Calculated properties

crystal, space group, case, method, remark, result
TiCl3, -, "sheet, +1% uniaxial strain along a shortest lattice vector", DFT-r2SCAN, -, average nearest-neighbor distance 2.407 Å; out-of-plane distance between the outermost atoms 3.006 Å; shortest bond length from Ti to its first coordination sphere 2.398 Å; largest Ti–ligand distance in the first coordination shell 2.466 Å; transverse in-plane strain ε_trans -3.124 %
HgBrI, No. 36, at 2 GPa, HSE06+D3, doubtful: two programs disagree under rev-vdW-DF2, average nearest-neighbor distance 2.548 Å
TaNi7, I4/mmm, on the lattice of TaPd7, DFT-PBEsol, -, average nearest-neighbor distance 2.696 Å; mean distance d_avg of the 12 nearest atoms from the Ni site 2.761 Å
Ce-Zn-In compound CeZnIn, No. 194, "under biaxial strain of +2.25% in the (11-20) plane, other dimensions fixed", DFT-PBEsol, -, average nearest-neighbor distance 2.934 Å; shortest bond length from Ce to its first coordination sphere 3.271 Å; largest Ce–ligand distance in the first coordination shell 3.502 Å
Mn-Fe-Co-Ni compound Mn6Fe3Co2Ni, No. 8, "under biaxial strain of +1.5% in the (001) plane, other dimensions fixed", DFT-r2SCAN, -, average nearest-neighbor distance 2.399 Å; shortest bond length from Ni to its first coordination sphere 2.433 Å; largest Ni–ligand distance in the first coordination shell 2.491 Å
Sc3Ni, Cmcm, "-4.5% biaxial strain in the (001) plane, other dimensions held", DFT-r2SCAN, -, average nearest-neighbor distance 2.547 Å; shortest bond length from Sc to its first coordination sphere 2.528 Å; largest Sc–ligand distance in the first coordination shell 2.567 Å
Rh-Co-Ni-Ga compound RhCo3Ni2Ga6, No. 139, constrained to the RhCo3Ni2Al6 lattice, DFT-PBEsol, -, average nearest-neighbor distance 2.461 Å; mean first-shell distance at the Ga site 2.614 Å
calcium lanthanum telluride (Ca3LaTe4), No. 65, constrained to the Ca3LaSe4 lattice, DFT-r2SCAN, -, average nearest-neighbor distance 2.960 Å; mean distance d_avg of the 6 nearest atoms from the Te site 2.992 Å
Pd-Pt-Ni compound PdPt4Ni3, No. 139, "under biaxial strain of +1.5% in the (110) plane, other dimensions fixed", DFT-PBEsol, -, average nearest-neighbor distance 2.637 Å; shortest bond length from Pd to its first coordination sphere 2.694 Å; largest Pd–ligand distance in the first coordination shell 2.739 Å
TiPtS2Se2, No. 164, constrained to the TiSnS2Se2 lattice, r²SCAN+rVV10, -, average nearest-neighbor distance 2.490 Å; mean distance d_avg of the 6 nearest atoms from the Pt site 2.500 Å
In2GeTe4, I-4m2, on the lattice of Bi2GeTe4, DFT-r2SCAN, -, average nearest-neighbor distance 2.999 Å; mean distance d_avg of the 6 nearest atoms from the In site 3.068 Å
MnAl2GeO6, No. 146, constrained to the MnAl2SnO6 lattice, DFT-HSE06, -, average nearest-neighbor distance 1.925 Å; mean distance d_avg of the 6 nearest atoms from the Ge site 1.934 Å
indium tungsten nitride (InWN3), No. 26, "under biaxial strain of +3% in the (001) plane, other dimensions fixed", DFT-PBEsol, -, average nearest-neighbor distance 1.954 Å; shortest bond length from N to its first coordination sphere 1.819 Å; largest N–ligand distance in the first coordination shell 2.000 Å
lanthanum tantalum platinum silicide (La2TaPt4Si3), No. 115, constrained to the Ca2TaPt4Si3 lattice, DFT-r2SCAN, -, average nearest-neighbor distance 2.608 Å; mean distance d_avg of the 16 nearest atoms from the La site 3.258 Å
hafnium rhodium boride (HfRh3B), No. 221, constrained to the LaRh3B lattice, DFT-PBEsol, -, average nearest-neighbor distance 2.287 Å; mean distance d_avg of the 12 nearest atoms from the Hf site 2.987 Å
MgGa2GeO6, No. 146, constrained to the MgGa2SnO6 lattice, DFT-r2SCAN, -, average nearest-neighbor distance 1.959 Å; mean distance d_avg of the 6 nearest atoms from the Ge site 1.946 Å
Ca2HfO4, I4/mmm, -, DFT-r2SCAN, -, average nearest-neighbor distance 2.081 Å; lattice parameter a 4.053 Å; cell parameter along the c axis 12.05 Å; mean distance d_avg of the 6 nearest atoms from the Hf site 2.042 Å
lutetium nickel antimonide (LuNiSb), No. 216, constrained to the ScNiSb lattice, DFT-PBEsol, -, average nearest-neighbor distance 2.614 Å; mean distance d_avg of the 4 nearest atoms from the Lu site 2.614 Å
Co-Pd compound CoPd5, No. 189, up-up-down magnetic order, DFT-PBEsol, -, average nearest-neighbor distance 2.679 Å
Chevrel-phase NpMo6Se8, -, "under biaxial strain of +1.5% in the (0001) plane, other dimensions fixed", DFT-PBEsol, -, average nearest-neighbor distance 2.553 Å; shortest bond length from Se to its first coordination sphere 2.510 Å; largest Se–ligand distance in the first coordination shell 3.050 Å
lithium chromium oxide (LiCrO2), No. 12, "under biaxial strain of +1.5% in the (001) plane, other dimensions fixed", DFT-PBEsol, -, average nearest-neighbor distance 2.017 Å; shortest bond length from O to its first coordination sphere 1.994 Å; largest O–ligand distance in the first coordination shell 2.148 Å
hafnium zirconium tin sulfide (HfZrSn2S8), No. 10, +6.75% shear deformation between [100] and [010], HSE06+D3, -, average nearest-neighbor distance 2.503 Å; shortest bond length from S to its first coordination sphere 2.489 Å; largest S–ligand distance in the first coordination shell 2.606 Å
C15 ZrFe2, -, "under biaxial strain of -1.5% in the (001) plane, other dimensions fixed", DFT-PBEsol, -, average nearest-neighbor distance 2.549 Å; shortest bond length from Fe to its first coordination sphere 2.409 Å; largest Fe–ligand distance in the first coordination shell 2.428 Å
TaNbN2, Imm2, "+2.4% biaxial strain in the (001) plane, other dimensions held", DFT-r2SCAN, -, average nearest-neighbor distance 2.251 Å; shortest bond length from N to its first coordination sphere 2.250 Å; largest N–ligand distance in the first coordination shell 2.279 Å
Pt2Ge3, P63/mmc, on the lattice of Pt2Si3, DFT-r2SCAN, -, average nearest-neighbor distance 2.463 Å; mean first-shell distance at the Ge site 2.515 Å
strontium carbide (SrC6), No. 221, -, DFT-r2SCAN, -, average nearest-neighbor distance 1.540 Å; lattice parameter a 4.106 Å
Mn-Co-Tl compound MnCo5Tl6, No. 65, "under biaxial strain of +2% in the (001) plane, other dimensions fixed", DFT-PBEsol, -, average nearest-neighbor distance 2.741 Å; shortest bond length from Co to its first coordination sphere 2.683 Å; largest Co–ligand distance in the first coordination shell 3.224 Å
Sc6Bi2SbS3, No. 12, constrained to the Sc6Bi2SbSe3 lattice, DFT-r2SCAN, -, average nearest-neighbor distance 2.785 Å; mean distance d_avg of the 6 nearest atoms from the S site 2.733 Å
Mg2Zn3S2Te3, No. 160, "-3% strain along [1-100], no Poisson relaxation", DFT-HSE06, -, average nearest-neighbor distance 2.476 Å; shortest bond length from S to its first coordination sphere 2.332 Å; largest S–ligand distance in the first coordination shell 2.495 Å
Bi2GeO5, Cmc21, "+2% biaxial strain in the (100) plane, other dimensions held", DFT-r2SCAN, -, average nearest-neighbor distance 1.957 Å; shortest bond length from O to its first coordination sphere 1.740 Å; largest O–ligand distance in the first coordination shell 2.817 Å
lutetium copper oxide (LuCuO3), No. 57, +1.5% shear deformation between [010] and [001], DFT-r2SCAN, -, average nearest-neighbor distance 1.906 Å; shortest bond length from Lu to its first coordination sphere 2.247 Å; largest Lu–ligand distance in the first coordination shell 2.464 Å
Mg-Rh-In compound Mg2RhIn, No. 63, +2.4% shear deformation between [001] and [010], DFT-r2SCAN, -, average nearest-neighbor distance 2.808 Å; shortest bond length from Mg to its first coordination sphere 2.781 Å; largest Mg–ligand distance in the first coordination shell 3.065 Å